Simulation summary

electron-induced ion-pair dissociation of gaseous FeF(CO) into CO⁺ and FeF⁻
functional: CCSD(T)//ωB97X-D3(BJ)
remark: not checked against measurements
thermochemical threshold energy at 0 K: 13.78 eV

the gas-phase dissociative ionization e⁻ + TeO2Cl2 → TeO2Cl + Cl⁺ + 2 e⁻
functional: r2SCAN-D4//ωB97X-D3(BJ)
remark: not checked against measurements
thermochemical threshold energy at 0 K: 15.25 eV